Simulation summary

| Formula | Symmetry | System | Functional | Result |
|---|---|---|---|---|
| Zn5S3SeTe | Imm2 | -1.5% biaxial strain in the (001) plane | WC | volume per atom 21.0 Å³/atom |
| GaSb | - | ε_biax = +4.5% in the (001) plane, all other strains zero | DFT (PBEsol) | lowest Γ-point phonon frequency excluding acoustic modes (imaginary reported as negative) 195.9 cm-1 |
| AcN | P63mc | ε_biax = +1.5% in the (0001) plane, all other strains zero | DFT (r2SCAN) | lowest Γ-point phonon frequency excluding acoustic modes (imaginary reported as negative) 68.94 cm-1 |
| Zn2Sn2GeO8 | C2/m | in the unit cell of Cd2Sn2GeO8 | TPSS | theoretical lowest direct bandgap 0.780 eV |
| MgCd2S3 | P63mc | external pressure of 4.5 GPa | HSE06@PBE | theoretical band-gap energy 2.75 eV |
| Te-I | - | +1.5% biaxial strain parallel to (11-20) | r2SCAN+D3(BJ) | lowest Γ-point phonon frequency excluding acoustic modes (imaginary reported as negative) 84.20 cm-1 |
| NaLiNb2O6 | R3 | +0.8% biaxial strain parallel to (11-20) | PET-OMAD-S+D3(BJ) (machine-learned potential) | strain energy Es 0.984 meV per atom; avg. in-plane stress (+ = tension) 1.765 GPa |
| zinc-blende SiC | - | -1% biaxial strain parallel to (111) | CHGNet 0.3.0 (machine-learned potential) | strain energy Es 1.966 meV per atom; avg. in-plane stress (+ = tension) -3.114 GPa |
| MgIn2Se4 | - | isolated sheet | DFT (PBEsol) | EA 4.54 eV |
| HfTi2MoO8 | Imm2 | - | DFT (r2SCAN) | volumetric mass density 6.159 g/cm³; average nearest-neighbour interatomic distance 1.969 Å; length of lattice vector a 6.586 Å; cell length b 6.644 Å; unit-cell parameter c 6.138 Å; average distance from the Mo site to its 6 nearest neighbors 2.022 Å |
| InB2As3 | P-3m1 | external pressure of 4.5 GPa | PBE+D3(BJ) | volume per atom 16.1 Å³/atom |
| Cs2Pb2Cl3Br3 | P-4m2 | ε_biax = +2% in the (001) plane, all other strains zero | DFT (PBEsol) | effective mass of electrons 0.24 m₀ |